Calculated properties

Task: estimate the r2SCAN result for P21/c-phase Hf0.5Zr0.5O2 with 12.5% of cation sites Al, 6.25% of cation sites Ti and 3.12% of O sites vacant to compensate charge (stress-free, one quasi-random Hf13Zr13Al4Ti2O62 cell) (remark: not checked against measurements).
Answer: calculated band gap (counting any defect levels) 3.34 eV

Q: What does HSE06 on r2SCAN+rVV10 geometries give for wurtzite AlN alloyed with Sc at 33.3% of the cation sites ((0001) film at +1% biaxial strain, one quasi-random Al32Sc16N48 cell, lowest unconstrained path found for polarization reversal in 48 formula units)?
A: The calculated band gap (at the transition state) is 4.01 eV.

Q: What does DD-PBE0 on r2SCAN+rVV10 geometries give for perovskite-phase SrHfO3 with 2 niobium substituted for hafnium and 1 strontium vacancy for every 8 formula units (lowest arrangement found, stress-free, space group P1) (remark: not checked against measurements)?
A: The calculated band gap is 5.16 eV.

Task: estimate the HSE06 on r2SCAN+rVV10 geometries result for the (31-40)-plane 180° domain wall of wz-AlN (an IDB* with a kink every 3½ cells, whose step moves those kinks, at +1% biaxial strain across the polar axis) (remark: not checked against measurements; small changes of the gap are unreliable).
Answer: calculated band gap (of a single domain, on the supercell's k-mesh) 5.41 eV, calculated band gap (with the walls, on the supercell's k-mesh) 5.30 eV, valence band edge relative to a single domain's 0.09 eV and conduction band edge relative to a single domain's -0.03 eV

Task: estimate the HSE06 on r2SCAN+rVV10 geometries result for polar Pca2₁ orthorhombic Hf0.5Zr0.5O2 ((001) film at +3% biaxial strain, one quasi-random Hf16Zr16O64 cell) (remark: not checked against measurements).
Answer: calculated band gap 5.71 eV

Q: What does LDA give for zinc- and hafnium-codoped wurtzite AlN, with 8.33% and 8.33% of cation sites occupied, respectively ((0001) film at +2% biaxial strain, one quasi-random Al40Zn4Hf4N48 cell) (remark: the same calculation in HSE06 missed its lab check)?
A: The calculated band gap (counting any defect levels) is 2.44 eV.

Q: What does r2SCAN+rVV10 give for polar orthorhombic (Pca2_1) ZrO2, Al on 3.12% of cation sites, Y on 3.12% of cation sites, compensating O vacancies on 1.56% of O sites (stress-free, one quasi-random Zr30AlYO63 cell) (remark: not checked against measurements)?
A: The calculated band gap (counting any defect levels) is 4.04 eV.

Q: What does HSE06 on r2SCAN+rVV10 geometries give for Zn-Ta co-doped h-BN-like GaN (8.33% Zn, 4.17% Ta of cation sites), constrained to be planar (stress-free, one quasi-random Ga42Zn4Ta2N48 cell) (remark: this method missed its lab check)?
A: The calculated band gap (counting any defect levels) is 2.60 eV.

Task: estimate the HSE06 on r2SCAN+rVV10 geometries result for wurtzite Al0.75Sc0.25N alloyed with Y at 16.7% of the cation sites ((0001) film at -2% biaxial strain, one quasi-random Al28Sc12Y8N48 cell, lowest unconstrained path found for polarization reversal in 48 formula units).
Answer: calculated band gap (at the transition state) 3.97 eV

Q: What does HSE06 on r2SCAN+rVV10 geometries give for cubic rocksalt (B1) Al0.75Sc0.25N with calcium and zirconium substituting 2.08% and 2.08% of the cations, respectively (stress-free, one quasi-random Al34Sc12ZrCaN48 cell) (remark: this method missed its lab check)?
A: The calculated band gap (counting any defect levels) is 2.56 eV.

Task: estimate the HSE06 on r2SCAN+rVV10 geometries result for polar orthorhombic (Pca21) ZrO2 with La on 3.12% of the cation sites, Y on 3.12% of the cation sites and compensating vacancies on 1.56% of the O sites (stress-free, one quasi-random Zr30LaYO63 cell, uniform polarization reversal through the tetragonal structure).
Answer: calculated band gap (at the transition state) 5.06 eV

Task: estimate the HSE06 on r2SCAN+rVV10 geometries result for monoclinic P21/c HfO2 with 12.5% cation-site Y doping and 3.12% of O sites vacant for charge compensation (clamped to the polar phase's (111) plane at +2% biaxial strain, in its own lowest orientation, one quasi-random Hf28Y4O62 cell) (remark: not checked against measurements).
Answer: calculated band gap (counting any defect levels) 5.31 eV

Task: estimate the HSE06 on r2SCAN+rVV10 geometries result for sodium- and scandium-codoped wurtzite ZnO, with 4.17% and 4.17% of cation sites occupied, respectively (stress-free, one quasi-random Zn44Na2Sc2O48 cell) (remark: this method missed its lab check).
Answer: calculated band gap (counting any defect levels) 2.67 eV

Task: estimate the HSE06 on r2SCAN+rVV10 geometries result for polar orthorhombic (Pca21) HfO2 with Y on 12.5% of the cation sites and compensating vacancies on 3.12% of the O sites (stress-free, one quasi-random Hf28Y4O62 cell, uniform polarization reversal with the polar and spacer layers swapping roles).
Answer: calculated band gap (at the transition state) 5.56 eV

Q: What does HSE06 give for Al- and W-codoped o-Hf0.5Zr0.5O2 (Pca2₁), Al at 6.25% and W at 3.12% of the cation sublattice (stress-free, one quasi-random Zr15Hf14Al2WO64 cell) (remark: not checked against measurements)?
A: The calculated band gap (counting any defect levels) is 4.24 eV.

Q: What does r2SCAN+rVV10 give for Hf0.5Zr0.5O2 in the tetragonal P42/nmc structure with Ga replacing 12.5% of the cations, charge-balanced by vacancies on 3.12% of the O sites (clamped to the polar phase's (001) plane at 0% biaxial strain, in its own lowest orientation, one quasi-random Hf14Zr14Ga4O62 cell) (remark: not checked against measurements; the tetragonal cell is distorted, and is tetragonal only on average)?
A: The calculated band gap (counting any defect levels) is 4.26 eV.

Task: estimate the LDA result for layered hexagonal (held flat) AlN with Mg on 33.3% of the cation sites and V on 16.7% of the cation sites (stress-free, one quasi-random Al24Mg16V8N48 cell) (remark: the same calculation in HSE06 missed its lab check).
Answer: calculated band gap (counting any defect levels) 0.51 eV

Q: What does HSE06 give for polar orthorhombic (Pca21) HfO2 with uncompensated vacancies on 1.56% of the O sites (stress-free, Hf32O63 cell) (remark: not checked against measurements)?
A: The calculated band gap (counting any defect levels) is 2.72 eV.

Q: What does r2SCAN give for antipolar orthorhombic (Pbca) ZrO2 with Al on 12.5% of the cation sites, Ge on 6.25% of the cation sites and compensating vacancies on 3.12% of the O sites (stress-free, one quasi-random Zr26Al4Ge2O62 cell) (remark: not checked against measurements)?
A: The calculated band gap (counting any defect levels) is 3.92 eV.

Q: What does HSE06 on r2SCAN+rVV10 geometries give for anion-substituted rock-salt AlN with O on 12.5% of the anion sublattice and compensating vacancies on 4.17% of the cation sublattice (stress-free, Al46N42O6 cell) (remark: this method missed its lab check)?
A: The calculated band gap (counting any defect levels) is 6.08 eV.

Q: What does HSE06 give for Ca- and W-codoped o-ZrO2 (Pca2₁), Ca at 6.25% and W at 6.25% of the cation sublattice (stress-free, one quasi-random Zr28Ca2W2O64 cell) (remark: not checked against measurements)?
A: The calculated band gap (counting any defect levels) is 4.19 eV.

Q: What does HSE06 on r2SCAN+rVV10 geometries give for wurtzite GaN alloyed with Sc at 25% of the cation sites ((0001) film at -3% biaxial strain, one quasi-random Ga36Sc12N48 cell, lowest unconstrained path found for polarization reversal in 48 formula units)?
A: The calculated band gap (at the transition state) is 3.67 eV.

Task: estimate the HSE06 on r2SCAN+rVV10 geometries result for tetragonal ZrO2 in P42/nmc with Al at 12.5% and Ti at 6.25% of the cation sites and O vacancies at 3.12% of the O sites for charge neutrality (stress-free, one quasi-random Zr26Al4Ti2O62 cell) (remark: not checked against measurements).
Answer: calculated band gap (counting any defect levels) 4.83 eV

Q: What does HSE06 on r2SCAN+rVV10 geometries give for Ti-substituted wurtzite Al0.67Sc0.33N (cation-site fraction 18.8%) with compensating cation vacancies (cation-site fraction 6.25%) (stress-free, one quasi-random Al20Sc16Ti9N48 cell) (remark: this method missed its lab check)?
A: The calculated band gap (counting any defect levels) is 2.27 eV.

Task: estimate the HSE06 on r2SCAN+rVV10 geometries result for wurtzite Al0.83Sc0.17N alloyed with Y at 16.7% of the cation sites (stress-free, one quasi-random Al32Sc8Y8N48 cell) (remark: this method missed its lab check).
Answer: calculated band gap (counting any defect levels) 4.25 eV

Q: What does HSE06 on r2SCAN+rVV10 geometries give for rutile TiO2–SiO2 with (110) superlattice ordering (2 and 1 cation planes in turn, stress-free, space group Cmcm) (remark: not checked against measurements; functionals give different space groups; one mode may be slightly unstable)?
A: The calculated band gap is 2.99 eV.

Q: What does optB86b-vdW give for a van der Waals stack of two oppositely oriented SnS2 monolayers in the AbC AcB arrangement (under a vertical pressure of 2 GPa, sites lettered from the bottom, anions in capitals) (remark: not checked against measurements)?
A: The calculated band gap is 1.31 eV.

Task: estimate the LDA result for In/Ta co-doped orthorhombic Pbcn Hf0.5Zr0.5O2 with 6.25% In and 6.25% Ta on the cation sites (stress-free, one quasi-random Hf14Zr14In2Ta2O64 cell) (remark: not checked against measurements).
Answer: calculated band gap (counting any defect levels) 4.16 eV

Task: estimate the HSE06 result for monoclinic P21/c HfO2 co-doped with Ga (9.38%) and P (9.38%) on the cation sublattice (stress-free, one quasi-random Hf26Ga3P3O64 cell) (remark: not checked against measurements).
Answer: calculated band gap (counting any defect levels) 5.54 eV

Task: estimate the HSE06 result for Si-doped monoclinic HfO2 (P21/c) with 18.8% of cation sites substituted (stress-free, one quasi-random Hf26Si6O64 cell) (remark: not checked against measurements; the monoclinic phase is strongly distorted).
Answer: calculated band gap (counting any defect levels) 5.42 eV

Q: What does r2SCAN give for polar orthorhombic (Pca2_1) ZrO2, La on 3.12% of cation sites, Al on 3.12% of cation sites, compensating O vacancies on 1.56% of O sites (stress-free, one quasi-random Zr30LaAlO63 cell) (remark: not checked against measurements)?
A: The calculated band gap (counting any defect levels) is 3.91 eV.

Q: What does r2SCAN+rVV10 give for vacancy-compensated Ba-doped Pca2₁ Hf0.5Zr0.5O2, Ba on 9.38% of cation sites and vacancies on 4.69% of O sites (stress-free, one quasi-random Zr15Hf14Ba3O61 cell) (remark: not checked against measurements; a more distorted form of the stress-free polar phase is lower)?
A: The calculated band gap (counting any defect levels) is 4.02 eV.